DFT results

## orthorhombic MnO2 in Pnnm, neutral Li at an interstitial site, 24-atom cell
r2SCAN results
density of states within about 0.4 eV of the Fermi energy: 0.159 states/eV per atom
net spin magnetic moment per cell: 0.049 Bohr magnetons
highest spin magnetic moment among all atomic sites: 2.693 Bohr magnetons

## tetragonal CuAu4 in I4/mmm, neutral vacancy on the Au sublattice (next to 8 Au and 4 Cu), 25-atom cell, Au-rich
PBEsol results
ΔE_f: 1.02 eV

## monoclinic Al6GaScN8 in Pm, neutral vacancy on the N sublattice (site 4 of 8), 32-atom cell, from the pure elements
PET-OMat-S (machine-learned potential) results
ΔE_f: 3.43 eV

## alpha-LiIO3, (10-10) slab, 18.7 Å film
PBEsol results
mean nearest-neighbor separation: 1.864 Å
film thickness (nucleus to nucleus): 18.92 Å
minimum atomic pair distance r_min: 1.789 Å